Calculated properties

CuSiSbS (R3m, #160) / HSE06 hybrid DFT / calculated smallest direct gap 1.742 eV